BaCa2Mg2In2 (#166)
functional: HSE06
density of states within about 0.2 eV of the Fermi level: 0.264 states/eV per atom

SrMg2Zn2 (#139), (100) slab, 6.6 Å thick layer
functional: optB88-vdW
density of states within about 0.2 eV of the Fermi level: 0.643 states/eV per atom

MnIr2Al4 (R-3m), (0001) surface, 6.7 Å film
functional: rev-vdW-DF2
density of states within about 0.2 eV of the Fermi level: 0.663 states/eV per atom
spin polarisation near the Fermi level: -47.68 %
largest spin moment on one atom: 3.016 μB

NbRuNiAl (I-4m2), (100) surface, 8.0 Å film
functional: r2SCAN
density of states within about 0.2 eV of the Fermi level: 0.762 states/eV per atom

Fe2CoNi3 (#65)
functional: r2SCAN
density of states within about 0.2 eV of the Fermi level: 0.504 states/eV per atom
spin polarisation near the Fermi level: -47.93 %
largest spin moment on one atom: 3.069 μB

Fe5Co3Pt2 (#123)
functional: PBEsol
density of states within about 0.2 eV of the Fermi level: 0.787 states/eV per atom
spin polarisation near the Fermi level: -56.94 %
shear modulus (Hill average): 93.74 GPa
Young's modulus (Hill average): 245.8 GPa
elastic constant C11: 328.7 GPa
elastic constant C12: 120.9 GPa

IrB2 (#59), (100) slab, 7.8 Å thick layer
functional: HSE06
density of states within about 0.2 eV of the Fermi level: 0.145 states/eV per atom

Ir3Zn (P-6m2), (11-20) surface, 5.4 Å film
functional: PBEsol
density of states within about 0.2 eV of the Fermi level: 1.249 states/eV per atom

FePt2Au (R-3m), (11-20) surface, 5.5 Å film
functional: r2SCAN
density of states within about 0.2 eV of the Fermi level: 0.616 states/eV per atom
spin polarisation near the Fermi level: -51.59 %
largest spin moment on one atom: 3.425 μB

CaCoNi2Ga4 (R-3m), (11-20) surface, 8.0 Å film
functional: HSE06
density of states within about 0.2 eV of the Fermi level: 0.381 states/eV per atom

Ir3Rh2 (I4/mmm), (110) surface, 5.7 Å film
functional: r2SCAN
density of states within about 0.2 eV of the Fermi level: 1.341 states/eV per atom

Pt3Ag2 (#139), (101) slab, 8.3 Å thick layer
functional: PBEsol
density of states within about 0.2 eV of the Fermi level: 0.922 states/eV per atom

IrGe (#62)
functional: MS0
density of states within about 0.2 eV of the Fermi level: 0.568 states/eV per atom

NbW5Mo4 (#123), (110) slab, 8.9 Å thick layer
functional: EV93
remark: doubtful
density of states within about 0.2 eV of the Fermi level: 0.762 states/eV per atom

MgZnGa (#187)
functional: MS-PBEl
density of states within about 0.2 eV of the Fermi level: 0.317 states/eV per atom
mean Fermi velocity: 11.68 10⁵ m/s

LaIrSn3, slab model of the (100) surface, ~10 Å thick, indexed on the ordered crystal's axes, outermost Sn replaced by Cd
functional: r2SCAN
density of states within about 0.2 eV of the Fermi level: 0.461 states/eV per atom